Simulation summary

B20 CoSi (space group P213, cubic) | LAK (remark: not checked against measurements) | ballistic-limit conductance per cross-sectional area, current crossing the (001) plane: 0.0574 ×10¹⁵ S/m² | ballistic-limit conductance per cross-sectional area, current crossing the (110) plane: 0.0577 ×10¹⁵ S/m² | ballistic-limit conductance per cross-sectional area, current crossing the (111) plane: 0.0589 ×10¹⁵ S/m² | ballistic conductance per area, mean over all planes: 0.0578 ×10¹⁵ S/m²
a free-standing (100) film of 6 cation layers cut from antipolar orthorhombic (Pbca) HfO2, indexed on a 10.0 × 5.2 × 5.0 Å cell, with 2 × (O added as a peroxide) on each face per 26 Å² cell | PBEsol on r²SCAN+rVV10 geometries (remark: not checked against measurements) | surface energy γ (mean of both faces, relative to the crystal and free O2 at 0 K): 2.02 J m⁻² | E_rel w.r.t. monoclinic P21/c bulk and O2(g) at 0 K: 593.5 meV per cation | energy of the parent bulk crystal relative to the bulk monoclinic (P21/c) phase: 42.3 meV per cation | peroxide formation energy per added O, referenced to the clean slab and O2 (negative = exothermic): 0.055 eV | magnitude of the vacuum-level offset between the two faces: 1.18 eV
amorphous indium gallium zinc oxide with an atomic ratio of In:Ga:Zn = 1:3:6, Zn atom (neighbours O at 1.91, 1.94, 1.96 and 2.02 Å; nearest metal Zn at 2.91 Å; 3.95 Å from the defect) at interstitial H (charge 0; as H on metal; nearest metals Zn at 1.7 Å, Zn at 1.7 Å, Zn at 2.6 Å, Zn at 3.3 Å and Ga at 3.4 Å) | LAK on r²SCAN geometries (remark: a learned potential made the glass; the structure isn't a minimum in HSE06; this form is never the stable one in HSE06) | s-orbital spin population in the atom's PAW sphere: -0.004 electrons | p component of the local spin magnetization in the PAW sphere: 0.000 electrons | d-orbital spin population in the atom's PAW sphere: 0.019 electrons
N2O adsorbed on hydroxylated bixbyite In2O3(111), with 3.4 bridging OH per nm², coverage 0.56 per nm², intact | r²SCAN+rVV10 (remark: not checked against measurements) | adsorption energy, negative when adsorption is favourable: -0.42 eV
N vacancy near the interface of SiO2 on Si3N4, layer: amorphous Si3N4, distance from interface 2: 6.2 Å, bonded atoms: 3 Si | HSE (remark: one site in one model; not converged with the cell's size; this method missed its lab check) | effective correlation energy U for defect charge q = -3: 1.23 eV
gas-phase dissociation RhCp(chd) → RhCp + chd, chd: 1,3-cyclohexadiene | ωB97M-V//ωB97X-D3(BJ) (remark: not checked against measurements) | BDE(0 K): 3.11 eV
PO adsorbed on Al-terminated Al3Ti(110) | rev-vdW-DF2 | net Bader charge of the adsorbate: -2.00 e | adsorption-induced work function change at a coverage of one adsorbate per 1.4 nm²: 0.00 eV | highest harmonic wavenumber of the adsorbate: 609 1/cm
thermal ALD of Rh on Rh(111) from Rh(acac)(CO)2, then H2O, doses: 10 Pa for 2 s then 100 Pa for 10 s, with 5 s purges, acac: acetylacetonate | a mean-field microkinetic model on r²SCAN+rVV10//rev-vdW-DF2 (worse than guessing on published processes) (remark: this model missed its lab check; the model has no sink for the precursor's carbon, so any that stays limits growth; saturation is unsure, as dense layers rebuild the surface; the slab's lower magnetic state isn't used; no growth of Rh, with solid C favoured; that may be false, as this functional puts deposition too far uphill) | net Rh atom uptake per ALD cycle at 200 °C: 0.016 atoms/nm²